Calculated properties

With BEEF-vdW on rescaled rev-vdW-DF2 geometries, we obtain for Pd in place of one Mo atom 4.6 Å below the Mo(100) surface (remark: the same calculation in rev-vdW-DF2 missed its lab check on pure metals) a Pd_Mo defect formation energy with chemical potentials from solid Pd and solid Mo of 0.89 eV. Calculations on the reaction Si2Cl6* → 2 SiCl3* on Co/Si-terminated CoSi(100) precovered with 1.9 (Cp) per nm² (1.56 nm² cell) with RPBE//rev-vdW-DF2 (remark: the barrier may be far too high, as the path may not begin at the reactant's lowest pose) yield a transition-state energy referenced to the vapor-phase reactant of 2.22 eV. Calculations on an O atom (bonded to 3 Ga; 2.88 Å from the defect) at an O vacancy holding one H (charge -1; as H on metal; the missing O was bonded to 3 Ga; nearest metals Ga at 1.4 Å, Ga at 1.9 Å, Ga at 2.0 Å, Ga at 3.2 Å and Ga at 3.5 Å) in In-Ga-O in the amorphous phase (In:Ga at. ratio 1:5) with HSE06 on r2SCAN geometries (remark: such values missed their lab check; a learned potential made the glass; metals trap two of the electrons, and in HSE06 such forms are almost never as stable as charge +1) yield a C_Q(¹⁷O) of 5.77 MHz. Calculations on B1 MgO in which 1 Mg atoms are replaced by Nb and 3 more by Li, in 16 formula units (lowest arrangement found, stress-free, space group Fmm2) with GGA-PBEsol (remark: not checked against measurements) yield a min. optical phonon freq. at Γ (32 atoms/cell, no NAC) of 164 cm⁻¹ and a highest optic-mode wavenumber at the Brillouin-zone centre (cell of 32 atoms, LO–TO splitting omitted) of 714 cm⁻¹. Calculations on surface-bound CNH2 on aluminum-terminated Ni2Al3(10-11) with rev-vdW-DF2 (remark: this method missed its lab check) yield a formation energy E_f with respect to gaseous CH4, NH3 and H2 of 0.99 eV. Calculations on an ordered monolayer of the alkene C10H20 (Si-H* + R-CH=CH2 → Si-CH2CH2R*, R = octyl) on Si(110), with one H on each top Si atom (4.79 molecules per nm², 2 per cell) with rev-vdW-DF2 (remark: this kind of calculation missed its lab check) yield a monolayer height, measured from the uncoated surface's highest atom to the molecules' highest atom with H omitted of 11.7 Å. Calculations on hexagonal AlN (P63mc) with S substituting for 2.78% of the N atoms (1.3×10²¹ cm⁻³) (periodic array of neutral dopants, at the undoped r2SCAN lattice, site symmetry m, no spin-orbit coupling) with LAK on r2SCAN geometries (remark: not checked against measurements) yield an energy shift of the top of the valence band on doping, with the cores of the host atoms lined up of -0.038 eV, a remaining spectral weight at the top of the valence band of 98 %, an atom-projected weight of S at the valence band edge E_V of 2.6 %, a VBM exchange splitting ΔE_ex (minority − majority) of 0.013 eV, a doping-induced conduction band edge shift (aligned at the host cores) of 0.024 eV and an unfolded spectral weight of the conduction band minimum of 77 %. Calculations on a Ca–S defect pair (Ca_Hf–S_O) in monoclinic hafnium(IV) oxide (charge +1, spin 1/2, on the O site with 3 Hf at a mean 2.08 Å, about C1 symmetry, nucleus: S with 1 O at 1.64 Å, 2 Hf at 2.50 to 2.60 Å and 1 Ca at 2.68 Å, part of the defect and with the most spin) with HSE (remark: this charge is never the stable one; the isotropic part lacks core polarization) yield a smallest-magnitude principal component of A(³³S) of 122 MHz, a ³³S principal hyperfine coupling constant of intermediate magnitude of 129 MHz and a largest-magnitude principal value of the ³³S hyperfine tensor of 282 MHz. With DD-PBE0 on HSE06 geometries, we obtain for a P–P defect pair (P_Ge–P_Si) in zinc-blende SiGe in F-43m (an ordered alloy, charge +1, spin 1/2, about C3v symmetry, nucleus: Si with 1 P at 2.30 Å and 3 Ge at 2.40 to 2.42 Å, 4.03 Å from the atom with the most spin, mean of 3 alike) (remark: the isotropic part lacks core polarization) an isotropic part of the ²⁹Si hyperfine tensor of 5.41 MHz and a ²⁹Si anisotropic hyperfine parameter b (with A∥ = a + 2b) of -0.85 MHz. With binary-encounter-Bethe (BEB) theory on G0W0 levels//ωB97X-D3(BJ), we obtain for gaseous AlCl2(NiPr2) (name: dichloro(diisopropylamido)aluminium) (remark: not checked against measurements) an electron energy at the ionization cross section maximum of 71 eV. Calculations on the reaction HfH(cyclo[CCHCHCHCH])Cp(NH)Cl* → HfHCp(NH)Cl* + cyclo[CCHCHCHCH]* on Hf/N-terminated HfN(100) with harmonic transition-state theory on rev-vdW-DF2 (remark: this method missed its lab check on barriers; the saddle has no imaginary mode on a rigid slab) yield a decadic logarithm of the forward rate coefficient in s⁻¹ at 200 °C of -5.8, a decadic logarithm of the forward rate coefficient in s⁻¹ at 300 °C of -2.6, a decadic logarithm of the forward rate coefficient in s⁻¹ at 400 °C of -0.3 and a log10 of the reverse reaction rate per site in s⁻¹ at unit coverages and 300 °C of 2.0. With rev-vdW-DF2 with spin-orbit coupling, we obtain for the ML SnSe2/ML In2Te3 vdW heterostructure (In2Te3 in the polar α-In2Se3 phase) (2×2 on √3×√3 cells, rotated by 30°, the polar layer strained to fit, as the polar layer's dipole switches from away from SnSe2 to toward it) (remark: not checked against measurements; rough, as the gap is nearly or fully closed) a variation of the average electric potential at the SnSe2 atomic positions, measured from the corresponding polar-layer average of 0.423 V. Calculations on a shorted capacitor of polar (Pca21) Hf0.5Zr0.5O2 (001) on Ti-ended TiN(111) and under Nb-ended NbN(111) (8 cation planes thick, ordered alloy, rock-salt TiN and rock-salt NbN strained to fit the film, abrupt single-domain model, polarization counted from cubic fluorite, polarized away from the top interface, at the interface that the polarization points toward) with r2SCAN+rVV10 (remark: not checked against measurements; an electrode reconstructed; the film became distorted at an interface; the film reconstructed here) yield an area-normalised count of contacts from film oxygen to electrode titanium of 22.7 per nm², a minimum d(O–Ti) across the interface (film O, electrode Ti) of 2.09 Å, a mean interfacial bond length between film O and electrode Ti of 2.18 Å, an area-normalised count of contacts from film hafnium to electrode titanium of 12.6 per nm², a minimum d(Hf–Ti) across the interface (film Hf, electrode Ti) of 2.87 Å and a mean interfacial bond length between film Hf and electrode Ti of 3.27 Å. With r²SCAN, we obtain for a Ga atom (with a share of the trapped electrons; neighbours O at 1.91, 1.93 and 1.97 Å; nearest metal Zn at 2.42 Å; 3.77 Å from the defect) at interstitial H (charge -1; as a hydroxyl; nearest metals Zn at 2.5 Å, In at 2.6 Å, In at 2.7 Å, In at 2.7 Å and In at 2.7 Å) in amorphous InGaZnO4 quenched at 3 K/ps (remark: a learned potential made the glass; metals trap two of the electrons, and in HSE06 such forms are almost never as stable as charge +1; includes a lasting rearrangement of the glass) an increase in s-electron count within the atomic sphere relative to the same atom without the defect of 0.13. Calculations on a vacancy on the Ga site near the interface of HfO2 and GaN (0001) (6.1 Å into the GaN from interface 1, the Ga face, (0001), of GaN against HfO2, at a site bonded to 4 N) with HSE (remark: one site in one model; not converged with the cell's size; an unsure charge correction; this method missed its lab check) yield a vertical transition level relative to the valence band maximum of GaN, q = -2 → -3 of 2.38 eV, a Franck-Condon shift in the final state of the -2 → -3 charge transition of 0.73 eV, a vertical transition level relative to the valence band maximum of GaN, q = -3 → -2 of 1.07 eV, a Franck-Condon shift in the final state of the -3 → -2 charge transition of 0.57 eV and a mass-weighted displacement ΔQ between charge states -2 and -3 of 2.1 amu^½ Å. Calculations on an O atom (neighbours Ga at 1.81 Å (which has 4 O), In at 2.11 Å (5 O), In at 2.18 Å (5 O)) in amorphous In-Ga-Zn oxide (In:Ga:Zn = 2:3:1) (defect-free, quenched sample 7, 1 eV broadening, energy scale calibrated to ZnO's measured peak) with r2SCAN with half a core hole (remark: not checked against measurements; a learned potential made the glass) yield an O K-edge XANES peak height (absolute cross section, peak 1 of 2) of 0.99 Mb and an oxygen K-edge photoabsorption cross section at peak 2 of 2 of 0.99 Mb.